First-principles data

r2SCAN run on manganese monoboride (Cmcm) finished: occupation n_3d per Mn atom = 5.8, Mn 3d-band center vs. EF (occupied states) = -2.57 eV, occupation n_2p per B atom = 2.7, B 2p-band center vs. EF (occupied states) = -5.18 eV
r2SCAN+rVV10 run on SrSn2P2 (P-3m1) finished: ε2^inter(0.5 eV) = 0.02, ε2^inter(0.75 eV) = 0.23, ε2^inter(1 eV) = 0.55, ε2^inter(1.25 eV) = 1.1, ε2^inter(1.5 eV) = 3.7, ε2^inter(2 eV) = 5.5
r2SCAN run on copper gold germanide (Cu8Au2Ge) (C2/m) finished: mean Bader basin volume V_Bader of Cu = 11.8 Å³, mean Bader basin volume V_Bader of Au = 19.3 Å³, mean Bader basin volume V_Bader of Ge = 16.7 Å³
r2SCAN+rVV10 run on La6NiTe2 (P-62m) finished: formation enthalpy = -0.9 eV per atom
r2SCAN run on Sr6N3HCl2 (P-3m1) finished: energy above the hull (EAH) = 1 meV/atom, E_coh = 3.88 eV per atom, crystallographic density Dx = 4.03 g/cc
r2SCAN run on NbRu2Pt (P4/mmm) finished: mean Bader basin volume V_Bader of Nb = 11.8 Å³, mean Bader basin volume V_Bader of Ru = 14.9 Å³, mean Bader basin volume V_Bader of Pt = 17.5 Å³
r2SCAN+rVV10 run on potassium lead yttrium chloride (KPbYCl6) (P-31c) finished: occupation n_3p per K atom = 6.0, occupied K 3p band center relative to the valence band maximum = -11.37 eV, occupation n_6s per Pb atom = 2.0, occupied Pb 6s band center relative to the valence band maximum = -5.46 eV, occupation n_6p per Pb atom = 1.2, occupation n_4d per Y atom = 1.6
r2SCAN run on SrPd2SbAs (P4/nmm) finished: ε2^inter(0.5 eV) = 71, ε2^inter(0.75 eV) = 53, ε2^inter(1 eV) = 34, ε2^inter(1.25 eV) = 30, ε2^inter(1.5 eV) = 16, ε2^inter(2 eV) = 7.9
r2SCAN run on ordered Zr0.5Ti0.5NiGe2 (P4mm) finished: bulk modulus = 132 GPa
r2SCAN run on radium manganese sulfide (RaMnS3) (P63/mmc) finished: nearest-neighbour Mn–S distance = 2.35 Å, nearest-neighbour Ra–S distance = 3.42 Å
r2SCAN run on Fe-Pd-Pt compound Fe2Pd5Pt4 (P2/m) finished: computed VBM–CBM gap = 0.0 eV
r2SCAN run on Sc-Ni-In compound Sc3Ni3In (Cmcm) finished: PDOS(EF) of scandium 3d orbitals per eV per atom of Sc = 0.58, PDOS(EF) of nickel 3d orbitals per eV per atom of Ni = 0.45, PDOS(EF) of indium 5s orbitals per eV per atom of In = 0.017, PDOS(EF) of indium 5p orbitals per eV per atom of In = 0.47
r2SCAN run on Y-Pd-Ga compound Y2PdGa6 (Fm-3m) finished: computed VBM–CBM gap = 0.0 eV
r2SCAN run on yttrium beryllium oxide (Y2BeO4) (Pnma) finished: energy above the hull (EAH) = 29 meV/atom, E_coh = 6.93 eV per atom, crystallographic density Dx = 4.58 g/cc
r2SCAN+rVV10 run on barium strontium vanadium sulfide (BaSrVS4) (P21/m) finished: principal EFG component Vzz at the Ba site = 3.56 ×10²¹ V/m², asymmetry parameter of the electric field gradient at Ba = 0.77, Ba NQCC (absolute value) = 20.3 MHz, highest ν_NQR(Ba) = 11.1 MHz, principal EFG component Vzz at the Sr site = -3.31 ×10²¹ V/m², asymmetry parameter of the electric field gradient at Sr = 0.96
r2SCAN run on Sc8C3OSe4 (R-3m) finished: nearest-neighbour Sc–C distance = 2.33 Å, nearest-neighbour Sc–O distance = 2.39 Å, nearest-neighbour Sc–Se distance = 2.69 Å
r2SCAN run on vanadium iridium gallium carbide (V4IrGaC2) (P-6m2), 193Ir Mössbauer resonance finished: Ir IS vs. Ir metal = 0.55 mm/s
r2SCAN run on Ag-Ga-Al compound AgGa3Al (P63mc) finished: Re εr at 633 nm wavelength = -54, imaginary part of the dielectric function at 633 nm = 25
r2SCAN run on Hf-Mo-Co compound Hf2MoCo3 (P63/mmc) finished: maximum sphere-projected spin moment = 1.47 μB, energy by which the best altermagnetic configuration is favored over the best non-altermagnetic one = -31 meV per magnetic atom
r2SCAN+U run on CaCoTeO6 (C2) finished: Nv at 300 K = 1.5e+20 per cm³, VB1–VB2 splitting in the spin channel of the VBM = 0.24 eV, energy spacing ΔE between the α- and β-spin valence-band tops = 0.16 eV
r2SCAN run on SrCaLa2 (R3m) finished: μ0M = 0.016 T, degree of spin polarisation at the Fermi energy = 37 %
r2SCAN run on ScNpO4(OH)2 (P-1) finished: mh* (21° from c) = 1.2 m_0, hole mass along an axis tilted 21° from [1−11] = 3.7 m_0, hole mass along an axis tilted 13° from [110] = 8.4 m_0
r2SCAN run on Ca-Pd-Ga compound Ca3PdGa3 (C2/m) finished: principal EFG component Vzz at the Pd site = 3.69 ×10²¹ V/m², asymmetry parameter of the electric field gradient at Pd = 0.01, Pd NQCC (absolute value) = 58.9 MHz, highest ν_NQR(Pd) = 17.7 MHz
r2SCAN run on rubidium lead oxide (RbPbO2) (P-1) finished: mean Bader basin volume V_Bader of Rb = 24.9 Å³, mean Bader basin volume V_Bader of Pb = 21.8 Å³, mean Bader basin volume V_Bader of O = 16.0 Å³
r2SCAN+rVV10 run on Tl3Ce3GeS8 (R-3m) finished: density of states at the Fermi level with spin-orbit coupling = 0.92 per eV per atom
r2SCAN+rVV10 run on tin bismuth arsenide (SnBiAs2) (R-3m) finished: ε2^inter(3 eV) = 6.6, ε2^inter(5 eV) = 1.4
r2SCAN+rVV10 run on ZrSnTe3 (Pnma) finished: E(VB) − E(VB−1) = 0.00 eV
r2SCAN+rVV10 run on C18H48Ge4Si (R3) finished: basal-plane hole effective mass = 16 m_0, mh* (∥ c) = 11 m_0
r2SCAN+rVV10 run on C13H19NO5 (P21) finished: me* = 5.60 m_0
r2SCAN run on ZrPd4Zn2Ga (P4/mmm) finished: occupation n_4d per Zr atom = 3.0, Zr 4d-band center vs. EF (occupied states) = -3.06 eV, occupation n_4d per Pd atom = 9.3, Pd 4d-band center vs. EF (occupied states) = -3.72 eV, occupation n_3d per Zn atom = 10, Zn 3d-band center vs. EF (occupied states) = -7.57 eV
r2SCAN+U run on strontium plutonium oxide (Sr2PuO4) (Pbam) finished: net magnetic moment μ = 0.0 μB/atom
r2SCAN run on La-Ni-Sn compound La2NiSn6 (Amm2) finished: volume = 27 Å^3/atom